Simulation summary

Crystal  System  Functional  Remark  Result
Si(001)-2×1 with H termination  reaction Ga(CH3)3(g) + H* → Ga(CH3)2* + CH4(g) (exchange with a surface group; the two bonds swap partners) at a surface Si atom, cell area 2.36 nm²  transition-state theory on r2SCAN+rVV10  not checked against measurements  log10 of the rate of crossing the barrier in s⁻¹ (from the gas at 1 Torr, per free site, 400 °C) -3.9; log10 of the rate of crossing the barrier in s⁻¹ (from the gas at 1 Torr, per free site, 600 °C) -2.7; log10 of the rate of crossing the barrier in s⁻¹ (from the gas at 1 Torr, per free site, 800 °C) -1.9; log10 of the rate of crossing the barrier in s⁻¹ (from the gas at 1 Torr, per free site, 1000 °C) -1.4; log10 of the rate constant of crossing the barrier in s⁻¹ (from the adsorbed state, 400 °C) 4.3; log10 of the rate constant of crossing the barrier in s⁻¹ (from the adsorbed state, 600 °C) 6.0
α-cristobalite SiO$_{2}$(101) with single silanols (one OH per surface Si) at 4.9 per nm²  reaction O-Mo(NtBu)2(NMe2)* + H2O → O-Mo(NtBu)(NHtBu)(NMe2)(OH)* (addition across a double bond; following O-H* + Mo(NtBu)2(NMe2)2 → O-Mo(NtBu)2(NMe2)* + HNMe2; the grafted Mo is bonded to one O of the surface), 1.63 nm² supercell  transition-state theory on rev-vdW-DF2//r2SCAN+rVV10  not checked against measurements  log10 of the rate of crossing the barrier in s⁻¹ (from the gas at 1 Torr, per free site, 100 °C) -7.6; log10 of the rate of crossing the barrier in s⁻¹ (from the gas at 1 Torr, per free site, 200 °C) -5.5; log10 of the rate of crossing the barrier in s⁻¹ (from the gas at 1 Torr, per free site, 300 °C) -4.2; log10 of the rate of crossing the barrier in s⁻¹ (from the gas at 1 Torr, per free site, 400 °C) -3.2; log10 of the rate constant of crossing the barrier in s⁻¹ (from the adsorbed state, 100 °C) 0.0
otherwise H-covered Si(001)-2×1, with one Ge atom in the nearest like top site that isn't bonded to the site  reaction SiHCl3(g) → SiHCl2* + Cl* (dissociative adsorption) at the two atoms of one dimer (bare Si and bare Si), 2.36 nm² cell  transition-state theory on RPBE//r2SCAN+rVV10  r2SCAN+rVV10 missed its lab check on barriers  log10 of the rate of crossing the barrier in s⁻¹ (from the gas at 1 Torr, per free site, 400 °C) -2.6; log10 of the rate of crossing the barrier in s⁻¹ (from the gas at 1 Torr, per free site, 600 °C) -1.7; log10 of the rate of crossing the barrier in s⁻¹ (from the gas at 1 Torr, per free site, 800 °C) -1.1; log10 of the rate of crossing the barrier in s⁻¹ (from the gas at 1 Torr, per free site, 1000 °C) -0.6